Computed values

At the r2SCAN+rVV10 level, substitutional Al on the Zr site with a paired O vacancy at the 180° domain boundary on the (010) plane in polar Pca2₁ ZrO2 (no sign change of the tetragonal order parameter at the wall, polar sheets in register, charge +1 defect at (x, y, z) = (0, 0, 0) and (0.25, -0.25, -0.25) of the nonpolar parent cell, 3-fold O site, one such defect every 54 Å² of wall) (remark: not checked against measurements; uncorrected for its images' field, which can attract the wall) shows an absolute domain-to-domain energy difference of the defect of 0.166 eV.